compound; space group; case; functional; remark; result; observed
PbZrO3; Amm2, No. 38; -1.5% uniaxial strain along [010]; PET-OMat-S (machine-learned potential); without LO-TO splitting; top optical phonon 547 cm⁻¹; -
AlBN2; P3m1, No. 156; -1.2% biaxial strain in the (0001) plane; hybrid DFT (HSE06); -; computed smallest direct gap 6.436 eV; -
Li2PtO2; Immm, No. 71; -; DFT-PBEsol; -; volume 10.4 Å³ per atom; -
Y2Ni8GaAl; Cmmm, No. 65; -0.5% biaxial strain in the (010) plane; DFT-PBEsol; -; volume 13.5 Å³ per atom; -
ScGaN2; P3m1; -; GW (G0W0 from PBE); -; computed smallest direct gap 3.002 eV; -
Ag6InAu; P4/mmm, No. 123; -; DFT-PBEsol; -; volume 17.2 Å³ per atom; -
Ni2CoInSb; P3m1, No. 156; -; MACE-MPA-0 (machine-learned potential); -; "elastic constant C44 52.74 GPa; Poisson's ratio (Hill average) 0.310; longitudinal speed of sound in a polycrystal 4.623 km/s; transverse speed of sound in a polycrystal 2.426 km/s; elastic Debye temperature 322.4 K"; -
AgAuRe2O8; I-4, No. 82; -; DFT (r2SCAN); -; energy of formation -1.26 eV per atom; -
Hf3S4Se2; -; 2D form, -1% uniaxial strain in its plane, at right angles to a shortest lattice vector; DFT-PBE; doubtful; mean electron mass 0.40 electron masses; -
NaTaN2; R-3m, No. 166; +4.5% biaxial strain in the (0001) plane; DFT (LDA); -; computed smallest direct gap 1.652 eV; -
MnFe2CoNi8; Pmm2, No. 25; -; MEAM (force field); -; volume 11.3 Å³ per atom; -
cubic perovskite TlMnF3; -; +2.25% uniaxial strain along [001]; DFT (r2SCAN); -; "largest spin moment on one atom 4.579 μB; energy relative to the unstrained cell 1.796 meV/atom; uniaxial stress, positive in tension 1.881 GPa"; unstrained TlMnF3 (cubic perovskite, Pm-3m): ordered moment 4.9 μB (for Mn, 4.2 K, neutron diffraction)
SrLaGaO4; I4mm, No. 107; -; WC; -; volume 13.3 Å³ per atom; -
Sr3GaVO7; I4mm, No. 107; -; DFT (r2SCAN); -; largest spin moment on one atom 0.000 μB; -
tetragonal CaTiO3; I4/mcm, No. 140; -1% biaxial strain in the (001) plane; DFT-PBE; -; "energy relative to the unstrained cell 2.253 meV/atom; mean in-plane stress, positive in tension -3.101 GPa"; -
YAl2GaN4; Cmmm; -; RPBE; -; computed band gap 1.93 eV; -